Calculated properties

When a (001) slab of C54-Si2Ti (10.7 Å thin film) is calculated with DFT-PBE, the surface formation energy is 1.90 J m-2.
When the (001) surface of rock-salt SnTe [Fm-3m] (9.4 Å film) is calculated with WC (remark: doubtful: it includes the strain energy of another functional's geometry), the surface formation energy is 0.29 J m-2.
When the (110) surface of V2WTi [Fm-3m] (4.3 Å film) is calculated with DFT-PBEsol, the surface formation energy is 2.59 J m-2.
When a (100) slab of orthorhombic PtSi [Pnma, no. 62] (5.7 Å thin film) is calculated with RPBE (remark: doubtful: it includes the strain energy of another functional's geometry), the surface formation energy is 1.39 J m-2.
When a (10-11) slab of Al2CaGe2 [P-3m1, no. 164] (13.0 Å thin film) is calculated with PET-OMat-S (machine-learned potential), the surface formation energy is 0.86 J m-2.
We ran DFT-r2SCAN on the (10-10) surface of hcp Hf [P63/mmc] (11.1 Å film) (remark: doubtful: it includes the strain energy of another functional's geometry) and found that its surface formation energy is 2.10 J m-2.
We ran DFT-r2SCAN on a (100) slab of B2GaN3 [Imm2, no. 44] (6.8 Å thin film) and found that its surface formation energy is 1.69 J m-2.
When a (010) slab of GeO4Zr [Cmmm, no. 65] (6.7 Å thin film) is calculated with DFT-PBEsol, the surface formation energy is 0.90 J m-2.
When a (010) slab of GaIn2N6Sc3 [C2/m, no. 12] (14.4 Å thin film) is calculated with PET-OMat-S (machine-learned potential), the surface formation energy is 1.75 J m-2.
Measurements on O2Si (quartz, P3121) find a mean surface energy of 0.78 J/m² (powder). When a (0001) slab of low quartz (O2Si) (5.5 Å thin film) is calculated with PBE+D3(BJ) (remark: doubtful: it includes the strain energy of another functional's geometry), the surface formation energy is 2.23 J m-2.
When a (0001) slab of Sn2W [P6222, no. 180] (12.5 Å thin film) is calculated with SCAN (remark: doubtful: it includes the strain energy of another functional's geometry), the surface formation energy is 0.93 J m-2.
When the (0001) surface of In3Sr [P63/mmc] (5.0 Å film) is calculated with PET-OMAD-S (machine-learned potential), the surface formation energy is 0.56 J m-2.
When a (11-20) slab of δ-NW [P-6m2, no. 187] (14.3 Å thin film) is calculated with WC (remark: doubtful: it includes the strain energy of another functional's geometry), the surface formation energy is 2.21 J m-2.
When the (100) surface of OsSnS [Pmn21] (6.1 Å film) is calculated with DFT-PBEsol, the surface formation energy is 1.52 J m-2.
When a (11-20) slab of PdSeTe [P3m1, no. 156] (5.9 Å thin film) is calculated with DFT-PBEsol, the surface formation energy is 0.73 J m-2.
We ran DFT-PBE on a (100) slab of Co2Fe3Ti [Cmmm, no. 65] (8.0 Å thin film) (remark: doubtful) and found that its surface formation energy is 2.29 J m-2.